First-principles data

Calculations on SrGa2As2 (R-3m) with r²SCAN+rVV10 yield a quadrupole coupling size (Ga) of 27.7 MHz, a highest NQR line (Ga) of 13.9 MHz, a field gradient Vzz (As) of -9.22 ×10²¹ V/m², a field gradient's asymmetry (As) of 0.00, a quadrupole coupling size (As) of 69.3 MHz and a highest NQR line (As) of 34.7 MHz.